1. HgCd2O3 (mercury cadmium oxide) in R-3m: DFT-r2SCAN atomic volume 15.1 A^3/atom
2. GaAlN2 (gallium aluminum nitride) in P3m1: a calculation of effective masses (r2SCAN on HSE06's structure, without spin-orbit coupling) electron density-of-states effective mass 0.25 m_0, DOS effective mass md* for holes 2.80 m_0, average hole effective mass 1.68 m_0, minimum energy separation to the next conduction band for states near the CBM 2.75 eV, electron effective mass in the lightest direction 0.25 m_0, m*e along the heaviest axis 0.26 m_0
3. orthorhombic antimony(III) selenide in Pnma: DD-RSH-CAM with spin-orbit coupling computed lowest direct band-to-band transition energy minus band gap in DD-RSH-CAM 0.02 eV
4. neodymium(III) tungstate (Nd2W3O12) in C2/c: DFT-r2SCAN depth of the in-gap state of the self-trapped hole 2.63 eV, EST (hole) 0.887 eV